Computed values

Crystal; Functional; Remark; 0 K thermochemical threshold energy [eV]
the gas-phase dissociative ionization e⁻ + SeCl(OSiMe3) → SeCl⁺ + OSiMe3 + 2 e⁻; r²SCAN-D4//ωB97X-D3(BJ); not checked against measurements; 11.94
gas-phase dissociative electron attachment e⁻ + Si(OMe)2(OiPr) → Si(OMe)2 + OiPr⁻; CCSD(T)//ωB97X-D3(BJ); not checked against measurements; 1.11